MgHg$_2$S$_3$ (No. 8), Imm2 order / LAK (remark: doubtful: it includes the strain energy of another functional's geometry) / energy relative to the Cc order 0.235 meV/atom
Zn2SnAs3 (Cm), Cm order / N12 (remark: doubtful: it includes the strain energy of another functional's geometry) / energy relative to the Cc order 7.832 meV/atom
Ni$_2$GaS$_3$ (No. 8), Cm order / WC (remark: doubtful: it includes the strain energy of another functional's geometry) / energy relative to the Cc order -31.38 meV/atom
Mg$_3$S$_2$Se (No. 44) / LDA / energy relative to the Cc order 0.285 meV/atom